{"compound": "TiNiCuAl", "space_group": "F-43m", "method": "EAM (force field)", "elastic stiffness constant C11 [GPa]": 91.85, "elastic stiffness constant C12 [GPa]": 95.48, "elastic stiffness constant C44 [GPa]": 64.12}
{"compound": "ordered In₃Se₀.₇₅S₀.₂₅", "space_group": "R3̄m, No. 166", "method": "PET-OMat-S (machine-learned potential)", "elastic stiffness constant C11 [GPa]": 40.47, "elastic stiffness constant C12 [GPa]": 19.05, "elastic stiffness constant C13 [GPa]": 23.13, "elastic stiffness constant C33 [GPa]": 38.30, "elastic stiffness constant C44 [GPa]": 9.82, "highest Γ-point phonon frequency of the simulation cell [cm⁻¹]": 122.5}
{"compound": "hafnium metal (Hf)", "space_group": "Im3̄m, No. 229", "method": "PET-OMat-S (machine-learned potential)", "elastic stiffness constant C11 [GPa]": 71.05, "elastic stiffness constant C12 [GPa]": 94.12, "elastic stiffness constant C44 [GPa]": 48.98}
{"compound": "BaAgSn", "space_group": "P2₁3, No. 198", "method": "SevenNet-0 (machine-learned potential)", "elastic stiffness constant C11 [GPa]": 27.48, "elastic stiffness constant C12 [GPa]": 33.82, "elastic stiffness constant C44 [GPa]": 7.72}
{"compound": "Ta₅Ni₈", "space_group": "R3̄m, No. 166", "method": "EAM (force field)", "elastic stiffness constant C11 [GPa]": 208.7, "elastic stiffness constant C12 [GPa]": 126.3, "elastic stiffness constant C13 [GPa]": 93.61, "elastic stiffness constant C33 [GPa]": 213.3, "elastic stiffness constant C44 [GPa]": -55.92}
{"compound": "PdAu12In6", "space_group": "R-3", "method": "PET-OMAD-S (machine-learned potential)", "elastic stiffness constant C11 [GPa]": 102.3, "elastic stiffness constant C12 [GPa]": 79.32, "elastic stiffness constant C13 [GPa]": 92.27, "elastic stiffness constant C33 [GPa]": 139.1, "elastic stiffness constant C44 [GPa]": -4.98}
{"compound": "Rh₂ZnGe", "space_group": "P4/mmm, No. 123", "method": "SevenNet-l3i5 (machine-learned potential)", "elastic stiffness constant C11 [GPa]": 148.9, "elastic stiffness constant C12 [GPa]": 180.2, "elastic stiffness constant C13 [GPa]": 165.2, "elastic stiffness constant C33 [GPa]": 249.4, "elastic stiffness constant C44 [GPa]": -0.69}
{"compound": "KCoCl₃", "space_group": "P6₃/mmc, No. 194", "method": "MACE-MPA-0 (machine-learned potential)", "elastic stiffness constant C11 [GPa]": 40.06, "elastic stiffness constant C12 [GPa]": 16.42, "elastic stiffness constant C13 [GPa]": 8.94, "elastic stiffness constant C33 [GPa]": 42.24, "elastic stiffness constant C44 [GPa]": 0.08}
{"compound": "W₂Al", "space_group": "P3̄m1, No. 164", "method": "SevenNet-l3i5 (machine-learned potential)", "elastic stiffness constant C11 [GPa]": 314.8, "elastic stiffness constant C12 [GPa]": 167.0, "elastic stiffness constant C13 [GPa]": 154.8, "elastic stiffness constant C33 [GPa]": 351.3, "elastic stiffness constant C44 [GPa]": 35.28}
{"compound": "Ta₄Rh₅", "space_group": "I4/mmm, No. 139", "method": "PBEsol", "remark": "doubtful: the cell is unstable against strain in DFT", "elastic stiffness constant C11 [GPa]": 145.1, "elastic stiffness constant C12 [GPa]": 442.4, "elastic stiffness constant C13 [GPa]": 220.0, "elastic stiffness constant C33 [GPa]": 325.5, "elastic stiffness constant C44 [GPa]": 155.1}
{"compound": "SrO", "space_group": "P42/mnm", "method": "PBEsol", "remark": "doubtful: the cell is unstable against strain in DFT", "elastic stiffness constant C11 [GPa]": 50.17, "elastic stiffness constant C12 [GPa]": 56.08, "elastic stiffness constant C13 [GPa]": 63.60, "elastic stiffness constant C33 [GPa]": 106.1, "elastic stiffness constant C44 [GPa]": 19.37}
{"compound": "Zr₄NiGa", "space_group": "P4/mcc, No. 124", "method": "PET-OMat-S (machine-learned potential)", "elastic stiffness constant C11 [GPa]": 141.3, "elastic stiffness constant C12 [GPa]": 83.34, "elastic stiffness constant C13 [GPa]": 78.94, "elastic stiffness constant C33 [GPa]": 134.7, "elastic stiffness constant C44 [GPa]": 37.55}
{"compound": "Ca₂Mg₄Zn", "space_group": "R3̄m, No. 166", "method": "PET-MAD-S 1.6 (machine-learned potential)", "elastic stiffness constant C11 [GPa]": 62.67, "elastic stiffness constant C12 [GPa]": 15.80, "elastic stiffness constant C13 [GPa]": 16.44, "elastic stiffness constant C33 [GPa]": 56.82, "elastic stiffness constant C44 [GPa]": -3.14}
{"compound": "HfAuAg", "space_group": "P4/mmm", "method": "MACE-MPA-0 (machine-learned potential)", "elastic stiffness constant C11 [GPa]": 129.4, "elastic stiffness constant C12 [GPa]": 142.5, "elastic stiffness constant C13 [GPa]": 114.1, "elastic stiffness constant C33 [GPa]": 277.4, "elastic stiffness constant C44 [GPa]": 49.72}
{"compound": "TaRhCoZn", "space_group": "F4̄3m, No. 216", "method": "PBEsol", "remark": "doubtful: the cell is unstable against strain in DFT", "elastic stiffness constant C11 [GPa]": 204.2, "elastic stiffness constant C12 [GPa]": 232.1, "elastic stiffness constant C44 [GPa]": 108.8}
{"compound": "HfTiFeIr", "space_group": "F-43m", "method": "PBEsol", "elastic stiffness constant C11 [GPa]": 294.5, "elastic stiffness constant C12 [GPa]": 158.1, "elastic stiffness constant C44 [GPa]": 67.21, "isotropic Poisson ratio (VRH)": 0.350, "polycrystalline longitudinal sound velocity [km s⁻¹]": 4.724, "speed of sound (shear waves, polycrystal) [km s⁻¹]": 2.267}
{"compound": "Au₂Cu₃", "space_group": "I4/mmm, No. 139", "method": "PET-OMat-S (machine-learned potential)", "elastic stiffness constant C11 [GPa]": 132.8, "elastic stiffness constant C12 [GPa]": 145.0, "elastic stiffness constant C13 [GPa]": 134.8, "elastic stiffness constant C33 [GPa]": 170.3, "elastic stiffness constant C44 [GPa]": 64.02}
{"compound": "ZrAu2Ga", "space_group": "Fm-3m", "method": "PET-MAD-S 1.6 (machine-learned potential)", "elastic stiffness constant C11 [GPa]": 113.4, "elastic stiffness constant C12 [GPa]": 123.5, "elastic stiffness constant C44 [GPa]": 6.21}
{"compound": "Hf₇Ta", "space_group": "Im3̄m, No. 229", "method": "r2SCAN", "remark": "doubtful: the cell is unstable against strain in DFT", "elastic stiffness constant C11 [GPa]": 86.88, "elastic stiffness constant C12 [GPa]": 122.8, "elastic stiffness constant C44 [GPa]": 54.77}
{"compound": "MgFeIr₂", "space_group": "Fm3̄m, No. 225", "method": "SevenNet-0 (machine-learned potential)", "elastic stiffness constant C11 [GPa]": 193.3, "elastic stiffness constant C12 [GPa]": 215.9, "elastic stiffness constant C44 [GPa]": 32.12}
{"compound": "MgPd5Ag4", "space_group": "P4/mmm", "method": "EAM (force field)", "remark": "doubtful: it relaxed to a cell whose proportions differ from the given one's by over 8%", "elastic stiffness constant C11 [GPa]": 107.8, "elastic stiffness constant C12 [GPa]": 128.7, "elastic stiffness constant C13 [GPa]": 108.1, "elastic stiffness constant C33 [GPa]": 111.2, "elastic stiffness constant C44 [GPa]": 62.35}
{"compound": "Cr₃Pd", "space_group": "Pm3̄n, No. 223", "method": "SevenNet-0 (machine-learned potential)", "elastic stiffness constant C11 [GPa]": 351.9, "elastic stiffness constant C12 [GPa]": 166.9, "elastic stiffness constant C44 [GPa]": -15.68}
{"compound": "Cu₂GaAsSe₄", "space_group": "I4̄2m, No. 121", "method": "PBEsol", "remark": "doubtful: the cell is unstable against strain in DFT", "elastic stiffness constant C11 [GPa]": 82.16, "elastic stiffness constant C12 [GPa]": 63.23, "elastic stiffness constant C13 [GPa]": 58.25, "elastic stiffness constant C33 [GPa]": 79.34, "elastic stiffness constant C44 [GPa]": -7.37}
{"compound": "HfAu₅Zn₄", "space_group": "P4/mmm, No. 123", "method": "SevenNet-l3i5 (machine-learned potential)", "elastic stiffness constant C11 [GPa]": 120.0, "elastic stiffness constant C12 [GPa]": 123.7, "elastic stiffness constant C13 [GPa]": 120.8, "elastic stiffness constant C33 [GPa]": 130.4, "elastic stiffness constant C44 [GPa]": 8.04}
{"compound": "B2 PdAl", "space_group": "Pm3̄m, No. 221", "method": "EAM (force field)", "elastic stiffness constant C11 [GPa]": 51.13, "elastic stiffness constant C12 [GPa]": 95.93, "elastic stiffness constant C44 [GPa]": 42.91}
{"compound": "Ca₅Ir₃S₉O₃", "space_group": "P6̄2m, No. 189", "method": "r2SCAN", "remark": "doubtful", "elastic stiffness constant C11 [GPa]": 52.11, "elastic stiffness constant C12 [GPa]": 56.41, "elastic stiffness constant C13 [GPa]": 35.82, "elastic stiffness constant C33 [GPa]": 187.3, "elastic stiffness constant C44 [GPa]": 37.35, "highest Γ-point phonon frequency of the simulation cell [cm⁻¹]": 493.3}
{"compound": "RbBrF₂", "space_group": "R3̄m, No. 166", "method": "PET-MAD-S 1.6 (machine-learned potential)", "elastic stiffness constant C11 [GPa]": 27.83, "elastic stiffness constant C12 [GPa]": 14.34, "elastic stiffness constant C13 [GPa]": 14.65, "elastic stiffness constant C33 [GPa]": 22.30, "elastic stiffness constant C44 [GPa]": -1.45}
{"compound": "K₂TlVSe₄", "space_group": "I4̄2m, No. 121", "method": "PET-OMat-S (machine-learned potential)", "elastic stiffness constant C11 [GPa]": 29.38, "elastic stiffness constant C12 [GPa]": 6.47, "elastic stiffness constant C13 [GPa]": 5.22, "elastic stiffness constant C33 [GPa]": 45.18, "elastic stiffness constant C44 [GPa]": -1.63}
{"compound": "K₂Sr₂Ge₂O₇", "space_group": "P3̄, No. 147", "method": "MACE-MPA-0 (machine-learned potential)", "remark": "doubtful: the cell is unstable against strain in DFT", "elastic stiffness constant C11 [GPa]": -31.77, "elastic stiffness constant C12 [GPa]": 90.64, "elastic stiffness constant C13 [GPa]": -7.09, "elastic stiffness constant C33 [GPa]": 35.31, "elastic stiffness constant C44 [GPa]": -135.0}
{"compound": "Zn₃Al", "space_group": "P4/mmm, No. 123", "method": "MACE-MPA-0 (machine-learned potential)", "elastic stiffness constant C11 [GPa]": 74.62, "elastic stiffness constant C12 [GPa]": 77.87, "elastic stiffness constant C13 [GPa]": 47.99, "elastic stiffness constant C33 [GPa]": 101.3, "elastic stiffness constant C44 [GPa]": -3.44}
{"compound": "Sr₂SnSb₂", "space_group": "P4/mbm, No. 127", "method": "PET-OMAD-S (machine-learned potential)", "remark": "doubtful: the cell is unstable against strain in DFT", "elastic stiffness constant C11 [GPa]": 43.05, "elastic stiffness constant C12 [GPa]": 47.85, "elastic stiffness constant C13 [GPa]": 24.63, "elastic stiffness constant C33 [GPa]": 75.53, "elastic stiffness constant C44 [GPa]": 21.46}
{"compound": "CaCu₂As₂", "space_group": "P3̄m1, No. 164", "method": "PBEsol", "remark": "doubtful: the cell is unstable against strain in DFT", "elastic stiffness constant C11 [GPa]": 80.49, "elastic stiffness constant C12 [GPa]": 35.75, "elastic stiffness constant C13 [GPa]": 99.50, "elastic stiffness constant C33 [GPa]": 40.08, "elastic stiffness constant C44 [GPa]": 15.43}